Calculations on a surface O atom (bonded to 3 Hf, and to Si of the adsorbate; 1.4 Å below the adsorbate-free surface's top heavy atom) beside the adsorbed product of the step O-H* + SiH3(NSi2H6) → O-SiH3* + disilazane on hydroxylated monoclinic HfO2(-111), with 2.3 terminal OH and 2.3 bridging OH per nm² (coverage 0.76 per nm²) with PBEsol ΔSCF on r²SCAN+rVV10 geometries (remark: its lab check passed, but had no case like this; the product may have lower forms) yield a core-level O 1s binding energy (from the vacuum level of the adsorbate-free surface, calibrated to one measured line) of 535.90 eV and a core-level O 1s binding-energy shift (relative to the substrate's own line) of 0.56 eV.
With r²SCAN ΔSCF on r²SCAN+rVV10 geometries, we obtain for an O atom (bonded to C and Ru, and to Mo of the surface; one of 3 alike) of intact adsorbed Ru(acac)3 on bare Mo(110) (coverage 0.65 per nm²) (remark: its lab check passed, but had no case like this; partly dissociated, with a bond stretched by over 18%; at best metastable, as a reacted form is lower) a core-level O 1s binding energy (from the Fermi level, calibrated to one measured line) of 531.53 eV.
With r²SCAN ΔSCF on r²SCAN+rVV10 geometries, we obtain for a surface O atom (bonded to 5 Mg, and to Si of the adsorbate; 0.2 Å above the adsorbate-free surface's top heavy atom) beside intact adsorbed SiH2(NHtBu)2 on clean MgO(100) (0.71 nm⁻² coverage) (remark: its lab check passed, but had no case like this) a core-level O 1s binding energy (from the vacuum level of the adsorbate-free surface, calibrated to one measured line) of 535.24 eV, a core-level O 1s binding-energy shift (relative to the substrate's own line) of 1.37 eV, an initial-state part of the O 1s shift (relative to the substrate's own line) of 1.41 eV and a final-state (screening) part of the O 1s shift (relative to the substrate's own line) of -0.04 eV.
With HSE06 ΔSCF on r²SCAN+rVV10 geometries, we obtain for a surface O atom (bonded to H and Si, and to Zr of the adsorbate; level with the adsorbate-free surface's top heavy atom) beside the adsorbed product of the step O-Zr(NEtMe)3* + NH3 → O-Zr(NH2)(NEtMe)2* + HNEtMe (earlier: Zr(NEtMe)4 binds at O-H and loses NEtMe as HNEtMe) on OH-terminated α-cristobalite SiO2(101) bearing 4.9 single Si–OH groups per square nanometer (0.61 nm⁻² coverage) (remark: its lab check passed, but had no case like this; the product may have lower forms) a core-level O 1s binding energy (from the vacuum level of the adsorbate-free surface, calibrated to one measured line) of 538.98 eV and a core-level O 1s binding-energy shift (relative to the substrate's own line) of 1.03 eV.
With LAK ΔSCF on r²SCAN geometries, we obtain for the mean line of the regular O atoms 3 to 5.5 Å from the metal in the amorphous HfO2 in a stack of TiN(111)/a-HfO2/TiN(111) MIM structure with 5.2 added oxygen atoms per nm² (remark: one small model of the interface; the stack has a lower, rebuilt form; the oxide's binding energies are probably too high) a core-level O 1s binding energy (from the Fermi level, calibrated to one measured line) of 531.87 eV.
Calculations on an O atom (bonded to C) of intact adsorbed CO on clean Ge(100)-p(2×2) with buckled dimers (0.78 nm⁻² coverage) with HSE06 ΔSCF on r²SCAN+rVV10 geometries (remark: less sure, as electrons probably drifted into a level that the hole pulls down) yield a core-level O 1s binding energy (from the vacuum level of the adsorbate-free surface, calibrated to one measured line) of 538.43 eV.
Calculations on the mean line of the regular O atoms inside the amorphous SiO2 in a stack of SiO2 on 3C-SiC(001) with HSE06 ΔSCF (remark: one small model of the interface) yield a core-level O 1s binding energy (from the valence band maximum of 3C-SiC, calibrated to one measured line) of 530.69 eV.
With HSE06 ΔSCF on r²SCAN+rVV10 geometries, we obtain for an O atom (in C5HF6O2; bonded to C, and to Cu of the surface; one of 2 alike) of reacted hexafluoroacetylacetone (enol) (split into C5HF6O2 (on Cu) and H (on O)) on clean Cu2O(111) (0.81 nm⁻² coverage) (remark: its lab check passed, but had no case like this; another termination may be more stable; the surface is metastable, as it has a lower form; includes a rearrangement of the slab; other products may be lower; less sure, as electrons probably drifted into a level that the hole pulls down) a core-level O 1s binding energy (from the vacuum level of the adsorbate-free surface, calibrated to one measured line) of 537.40 eV and a core-level O 1s binding-energy shift (relative to the substrate's own line) of 1.73 eV.
Calculations on an O atom (in a molecule with no bond to the surface; bonded to C and Si) of intact adsorbed SiMe3(OMe) on Ru(0001) slab with an ordered (2×2) overlayer of O adatoms in threefold hcp positions (¼ monolayer) (0.99 nm⁻² coverage) with r²SCAN ΔSCF on r²SCAN+rVV10 geometries (remark: its lab check passed, but had no case like this) yield a core-level O 1s binding energy (from the Fermi level, calibrated to one measured line) of 531.96 eV.
Calculations on a surface O atom (bonded to 2 Ta; 1.9 Å below the adsorbate-free surface's top heavy atom) beside the adsorbed product of the step O-H* + O-AlMe(OiPr)* → (O)2Al(OiPr)* + CH4 (earlier: AlMe2(OiPr) monomer binds at O-H and loses Me as CH4) on amorphous Ta2O5 with 4.7 OH groups/nm² (0.79 nm⁻² coverage) with PBEsol ΔSCF on r²SCAN+rVV10 geometries (remark: its lab check passed, but had no case like this; one small patch, and a learned potential made the glass; the surface is metastable, as it has a lower form; the product may have lower forms) yield a core-level O 1s binding energy (from the vacuum level of the adsorbate-free surface, calibrated to one measured line) of 534.79 eV and a core-level O 1s binding-energy shift (relative to the substrate's own line) of -0.55 eV.
Calculations on a surface O atom (bonded to H and 2 Zr, and to Zr of the adsorbate; level with the adsorbate-free surface's top heavy atom) beside the adsorbed product of the step O-H* + Zr(NMe2)4 → O-Zr(NMe2)3* + HNMe2 on hydroxyl-covered monoclinic ZrO2(001) with a bridging OH density of 7.5 × 10¹⁴ cm⁻² (0.93 nm⁻² coverage) with PBEsol ΔSCF on r²SCAN+rVV10 geometries (remark: its lab check passed, but had no case like this; the product may have lower forms) yield a core-level O 1s binding energy (from the vacuum level of the adsorbate-free surface, calibrated to one measured line) of 536.84 eV and a core-level O 1s binding-energy shift (relative to the substrate's own line) of 1.71 eV.
With HSE06 ΔSCF on r²SCAN+rVV10 geometries, we obtain for a surface O atom (bonded to Ti, and to Zr of the adsorbate; level with the adsorbate-free surface's top heavy atom) beside reacted Zr(NMe2)4 (turned into C8H26N4Zr (with H2 from the slab, on O)) on hydroxylated (001) surface of anatase TiO2 with 4.7 terminal OH groups per nm² (0.78 nm⁻² coverage) (remark: its lab check passed, but had no case like this; the real surface's full reconstruction is left out; other products may be lower) a core-level O 1s binding energy (from the vacuum level of the adsorbate-free surface, calibrated to one measured line) of 535.38 eV and a core-level O 1s binding-energy shift (relative to the substrate's own line) of -0.38 eV.
With r²SCAN ΔSCF on r²SCAN+rVV10 geometries, we obtain for a surface O atom (bonded to 2 Ga, and to Si of the adsorbate; 0.1 Å above the adsorbate-free surface's top heavy atom; O-Ga 1.87 to 2.11 Å, O-adsorbate Si 1.64 Å) beside reacted SiH(NMe2)3 (split into C4H12N2Si (on Ga and O), H (on Ga) and C2H6N (on Ga)) on bare β-Ga2O3(010) (coverage 0.73 per nm²) (remark: its lab check passed, but had no case like this; the surface is metastable, as it has a lower form; other products may be lower) a core-level O 1s binding energy (from the vacuum level of the adsorbate-free surface, calibrated to one measured line) of 537.78 eV, a core-level O 1s binding-energy shift (relative to the substrate's own line) of 1.44 eV, an initial-state part of the O 1s shift (relative to the substrate's own line) of 1.14 eV and a final-state (screening) part of the O 1s shift (relative to the substrate's own line) of 0.30 eV.
Calculations on an O atom (bonded to H, and to Si of the surface) of intact adsorbed OH on Si(100)-(2×1), with one H on each dimer atom (coverage 0.85 per nm²) with PBEsol ΔSCF on r²SCAN+rVV10 geometries (remark: its lab check passed, but had no case like this; a bond of the surface opens) yield a core-level O 1s binding energy (from the vacuum level of the adsorbate-free surface, calibrated to one measured line) of 536.78 eV.
With r²SCAN ΔSCF on r²SCAN+rVV10 geometries, we obtain for an O atom (in C5H8InO3; bonded to H and In, and to In of the surface; donating an H bond to O) of the adsorbed product of the step O-In(acac)2* + H2O → O-In(OH)(acac)* + Hacac (earlier: In(acac)3 binds at O-H and loses acac as Hacac) on amorphous InGaZnO4 with 6.9 OH groups/nm² (0.86 nm⁻² coverage) (remark: its lab check passed, but had no case like this; one small patch, and a learned potential made the glass; the surface is metastable, as it has a lower form; the product may have lower forms) a core-level O 1s binding energy (from the vacuum level of the adsorbate-free surface, calibrated to one measured line) of 535.53 eV, a core-level O 1s binding-energy shift (relative to the substrate's own line) of 0.99 eV, an initial-state part of the O 1s shift (relative to the substrate's own line) of -0.12 eV and a final-state (screening) part of the O 1s shift (relative to the substrate's own line) of 1.11 eV.
Calculations on an O atom (bonded to 2 Ta at 1.88 to 1.97 Å with an angle of 138°; 2.5 Å from the defect's centre; 4.1 Å into the amorphous Ta2O5 from the electrode's outer plane) at interstitial O (1.8 Å into the amorphous Ta2O5 from the electrode's outer plane) in a stack of TiN(001)/a-Ta2O5/TiN(001) MIM structure with 5.2 added oxygen atoms per nm² with LAK ΔSCF on r²SCAN geometries (remark: atoms' shifts narrowly missed their lab check; one small model of the interface; includes a wider rearrangement of the stack; the oxide's binding energies are probably too high) yield a core-level O 1s binding energy (from the Fermi level, calibrated to one measured line) of 530.22 eV.
Calculations on an O atom (in CO; bonded to C) of reacted Mo(CO)6 (split into C5MoO5 (on Ge and Si) and CO (on Si)) on pristine Si0.5Ge0.5(100) with buckled dimers in a p(2×2) arrangement (0.82 nm⁻² coverage) with HSE06 ΔSCF on r²SCAN+rVV10 geometries (remark: its lab check passed, but had no case like this; one random arrangement of the alloy; other products may be lower; less sure, as electrons probably drifted into a level that the hole pulls down) yield a core-level O 1s binding energy (from the vacuum level of the adsorbate-free surface, calibrated to one measured line) of 538.46 eV.
With HSE06 ΔSCF on r²SCAN+rVV10 geometries, we obtain for a surface O atom (bonded to 3 In, and to Ga of the adsorbate; 0.4 Å below the adsorbate-free surface's top heavy atom) beside the adsorbed product of the step O-H* + GaEt3 → O-GaEt2* + C2H6 on hydroxylated bixbyite In2O3(111), with 3.4 bridging OH per nm² (coverage 0.56 per nm²) (remark: its lab check passed, but had no case like this; the product may have lower forms) a core-level O 1s binding energy (from the vacuum level of the adsorbate-free surface, calibrated to one measured line) of 534.08 eV and a core-level O 1s binding-energy shift (relative to the substrate's own line) of 0.25 eV.
With PBEsol ΔSCF on r²SCAN+rVV10 geometries, we obtain for an O atom (bonded to H and C, and to Al of the surface; donating an H bond to F) of intact adsorbed MeOH on AlN(0001), with three F for every four top Al atoms (coverage 1.00 per nm²) (remark: its lab check passed, but had no case like this; the slab has an unscreened polarization field; the slab's own field lowers the top's lines by roughly 0.55 eV against the substrate's; a bond of the surface opens) a core-level O 1s binding energy (from the vacuum level of the adsorbate-free surface, calibrated to one measured line) of 540.09 eV.
Calculations on an O atom (in C4H9O; bonded to C, and to 2 Zn of the surface) of the adsorbed product of the step OH* + tBuOH → OtBu* + H2O on (0001)-oriented wurtzite-phase ZnO, surface-hydroxylated to 5.6 bridging OH groups/nm² (0.92 nm⁻² coverage) with PBEsol ΔSCF on r²SCAN+rVV10 geometries (remark: the slab has an unscreened polarization field; the slab's own field lowers the top's lines by roughly 0.2 eV against the substrate's; the product may have lower forms) yield a core-level O 1s binding energy (from the vacuum level of the adsorbate-free surface, calibrated to one measured line) of 534.13 eV and a core-level O 1s binding-energy shift (relative to the substrate's own line) of 0.61 eV.
Calculations on a surface O atom (bonded to H and 2 Al, and to V of the adsorbate; donating 2 H bonds to O; level with the adsorbate-free surface's top heavy atom; one of 2 alike) beside the adsorbed product of the step O-H* + VOCl3 → O-VOCl2* + HCl on hydroxylated α-Al2O3(0001) (15.3 bridging OH/nm²) (0.73 nm⁻² coverage) with HSE06 ΔSCF on r²SCAN+rVV10 geometries (remark: its lab check passed, but had no case like this; the product may have lower forms) yield a core-level O 1s binding energy (from the vacuum level of the adsorbate-free surface, calibrated to one measured line) of 535.68 eV and a core-level O 1s binding-energy shift (relative to the substrate's own line) of 1.52 eV.
Calculations on an O atom (bonded to 3 Al at 1.75 to 1.84 Å; 2.8 Å from the defect's centre; 3.6 Å into the amorphous Al2O3 from the electrode's outer plane) at interstitial O (2.0 Å into the amorphous Al2O3 from the electrode's outer plane) in a stack of amorphous Al2O3 between TaN(001) electrodes with 4.8 more O per nm² with PBEsol ΔSCF on r²SCAN geometries (remark: atoms' shifts narrowly missed their lab check; one small model of the interface; the stack has a lower, rebuilt form; includes a wider rearrangement of the stack; atoms move off their sites; the oxide's binding energies are probably too high) yield a core-level O 1s binding energy (from the Fermi level, calibrated to one measured line) of 531.23 eV.
With HSE06 ΔSCF on r²SCAN+rVV10 geometries, we obtain for an O atom (bonded to H and C, and to In of the surface) of intact adsorbed iPrOH on clean InP(110) (0.68 nm⁻² coverage) (remark: its lab check passed, but had no case like this) a core-level O 1s binding energy (from the vacuum level of the adsorbate-free surface, calibrated to one measured line) of 537.82 eV.
Calculations on an O atom (bonded to C, and to 3 Ta of the surface) of intact adsorbed acetic acid on pristine Ta(110) (0.81 nm⁻² coverage) with PBEsol ΔSCF on r²SCAN+rVV10 geometries (remark: at best metastable, as a reacted form is lower) yield a core-level O 1s binding energy (from the Fermi level, calibrated to one measured line) of 532.34 eV.